Task: estimate the HSE result for a (001)-oriented NbMo surface (space group Fd-3m) (thickness t = 12.8 Å).
Answer: density of states within about 0.2 eV of the Fermi level 0.743 states/eV per atom

Task: estimate the rev-vdW-DF2+U result for a (110)-oriented MgTm surface (space group Pm-3m) (thickness t = 5.4 Å).
Answer: density of states within about 0.2 eV of the Fermi level 0.782 states/eV per atom, spin polarisation near the Fermi level -8.73 % and largest spin moment on one atom 1.024 μB

Task: estimate the GGA-PBEsol result for a (11-20)-oriented ordered YTe0.5S0.5 surface (space group R3m) (thickness t = 7.9 Å).
Answer: density of states within about 0.2 eV of the Fermi level 0.710 states/eV per atom

Q: What does GGA-PBEsol give for a (11-20) film of V2IrC (film thickness ~7 Å, plane indexed on the ordered lattice, Ru replacing the outermost Ir atoms)?
A: The density of states within about 0.2 eV of the Fermi level is 0.855 states/eV per atom.